Calculated properties

crystal & case & theory & remark & solute-induced change in the work of separation per solute atom in the Rice-Wang model, lowest-energy site on either fracture surface (negative = embrittling) [eV] & W_sep(segregated) − W_sep(clean), solute at the lowest-energy site on either fracture surface [J/m^2] & ΔE_seg,surf vs interstitial site in bulk RuAl, most stable site on either fracture surface, negative if bound [eV] \\
\hline
interstitial H at the Σ7 (321)[-111] symmetric tilt grain boundary in CsCl-type RuAl & one solute atom per 1.00 nm² & r2SCAN & not checked against measurements; the host has moments that may be an artifact & -0.61 & -0.10 & -1.05 \\